Compound, Symmetry, Case, Method, Remark, Result
h-BN, "P6_3/mmc, hexagonal", "C_B–Be_B center, at the measured lattice, charge -1, spin 1/2, about Cs symmetry, nucleus: C with 3 N at 1.36 to 1.42 Å, part of the defect and with the most spin", r2SCAN on HSE06 geometries, in a test radical the isotropic part was over 25% off the all-electron value, ¹³C isotropic hyperfine parameter a_iso 115 MHz; ¹³C anisotropic hyperfine parameter b (A∥ = a + 2b) 66.1 MHz
4H-SiC, -, "Ge_Si–Be_Si center, 4H polytype, charge -1, spin 1/2, on the hexagonal site of Si and the hexagonal site of Si, about C1 symmetry, nucleus: C with 3 Si at 1.85 to 1.86 Å, with the most spin", DD-PBE0 on HSE06 geometries, -, ¹³C isotropic hyperfine parameter a_iso 63.9 MHz; ¹³C anisotropic hyperfine parameter b (A∥ = a + 2b) 47.5 MHz; net unpaired spin inside the atomic Voronoi polyhedron 0.507 electrons